formula & symmetry & case & method & substitution energy E_sub [eV] \\
\hline
monoclinic Pb8Se3Te5 & P2/m & Bi-on-Te substitution (site 1 of 3), 1 out of 10 & PET-OMAD-S (machine-learned potential) & 1.16 \\
NiAs-type AlP & P6_3/mmc & B-on-Al substitution, 1 out of 18 & PET-OMat-S (machine-learned potential) & 2.13 \\